- In3Ga2AlN6 in Cm, -1% uniaxial strain along [001]: GFN1-xTB (tight binding) mean atomic volume 14.8 Å³/atom
- B2S2Te in I4_1md, -3.6% [110] uniaxial strain: GW (G0W0 from PBE) computed band gap 2.51 eV
- NbVO5 in Cm, -1.2% equibiaxial strain in (001): RPBE (remark: doubtful) orientationally averaged effective hole mass (harmonic average) 2.328 m₀
- WAsO5 in Pnma: PET-MAD-S 1.6 (machine-learned potential) mean atomic volume 15.1 Å³/atom
- Ni3PtSi4 in Pm, -2.4% uniaxial strain along [001]: r2SCAN meta-GGA mean atomic volume 12.6 Å³/atom
- cubic Laves phase ZrIr2: DFT (PBEsol) E_form -0.69 eV atom⁻¹
- ZrTa6C7 in R-3m: DFT-LDA (remark: doubtful: it includes the strain energy of another functional's geometry) E_form -0.79 eV atom⁻¹
- Pb3SnTi2O9 in Cmmm, 1.5 GPa: r2SCAN meta-GGA unit cell dimension a 5.626 Å, b-axis length 16.86 Å, lattice constant c 3.986 Å, crystallographic density D_x 8.605 g/cm³, average nearest-neighbor distance ⟨d_NN⟩ 2.097 Å, smallest first-neighbour distance of tin 1.993 Å
- ordered In0.2Ga0.6Al0.2P in R3m, +1.5% equibiaxial strain in (0001): r2SCAN meta-GGA orientationally averaged effective hole mass (harmonic average) 0.287 m₀, energy difference ΔE with respect to the unstrained lattice 5.423 meV atom⁻¹, average in-plane stress (σ_xx + σ_yy)/2 (tensile > 0) 2.646 GPa
- Sb3Al3N2As4 in P3m1: r2SCAN meta-GGA electronic DOS in a window of about ±0.4 eV centered on the Fermi energy 0.235 states/eV per atom
- Fe3Sb in Pm-3m: DFT (PBEsol) electronic DOS in a window of about ±0.2 eV centered on the Fermi energy 1.144 states/eV per atom, mean Fermi speed 2.634 10⁵ m/s, spin polarization near the Fermi level -38.45 %, Voigt–Reuss–Hill shear modulus 49.12 GPa, Hill Young's modulus E_H 130.9 GPa, elastic modulus C11 162.9 GPa
- Sc2MnAlO6 in P4/mmm, 8 GPa: HSE06 hybrid DFT computed band gap 0.00 eV